Computed values

PdNiZn2 intermetallic (Pmmm), +2.4% shear, axes [100] and [001] by PBE → lowest optical phonon at the zone centre (negative if imaginary) 124.2 cm⁻¹
bcc Mo by PBE → elastic constant C44 98.76 GPa, Poisson's ratio (Hill average) 0.304, longitudinal speed of sound in a polycrystal 6.415 km/s, transverse speed of sound in a polycrystal 3.403 km/s, elastic Debye temperature 451.0 K [observed: C44 110 GPa (bcc, single crystal, 298 K), Poisson's ratio 0.32, longitudinal speed of sound 6250 m/s (298 K), transverse speed of sound 3350 m/s (298 K), Debye temperature 450 K (low-temperature value)]
Nb2MoO6 (P42/mnm) by PET-OMat-S (machine-learned potential) (remark: doubtful: it relaxed to a cell whose proportions differ from the given one's by over 8%) → bulk modulus 189 GPa
yttrium cobalt antimonide (YCo4Sb2) (P4_2/mnm) by PBE → net moment 0.57 μB per atom